Computed values

| Formula | Symmetry | Case | Functional | Remark | Result |
|---|---|---|---|---|---|
| monoclinic HfO$_2$ | P2$_1$/c, #14 | defect pair of Si substituting for Hf and Ti substituting for Hf, charge -1, C1 symmetry, local vibrational mode: the 2nd highest of 3, mainly a stretch of O-Si | PBEsol at r²SCAN's lattice | its lab check passed, but had no case like this | ω$_{harm}$ 844 cm⁻¹ |
| rutile SnO$_2$ | - | Cu substituting for Sn, charge 0, spin 3/2, about C2v symmetry, nucleus: Sn with 6 O at 2.05 to 2.08 Å, 3.58 Å from the atom with the most spin, mean of 2 alike | r²SCAN on HSE06 geometries | the ground state is unsure | spin-up minus spin-down electron count in the atom's Voronoi cell 0.001 electrons |
| 3C-SiC | F$\bar{4}$3m, #216 | Rh substituting for Si, 3C polytype, charge 0, spin 1/2, about C3v symmetry, nucleus: Si with 4 C at 1.86 to 1.89 Å, 3.12 Å from the atom with the most spin, mean of 3 alike | DFT-HSE06 | - | spin-up minus spin-down electron count in the atom's Voronoi cell 0.024 electrons; s contribution to the site's PAW-sphere spin magnetisation 0.002 electrons; atomic p spin population ρ$_p$ (PAW sphere) 0.002 electrons; d-projected spin magnetization within the atom's PAW sphere 0.006 electrons |
| (0001) face of beta-Si$_3$N$_4$ carrying 6.0 NH$_2$ sites and 6.0 NH sites per nm² | - | band of the symmetric C-H stretch of CH3 bonded to C (6 modes per cell) at the reacting site after the step N-H* + Mo(NtBu)2(NMe2)2 → N-Mo(NtBu)2(NMe2)* + HNMe2, 1.5 nm² cell | DFT-PBEsol | not checked against measurements; the product may have lower forms; rough, from few k-points | integrated IR absorption intensity per cell, summed over both in-plane polarisations 150 km/mol |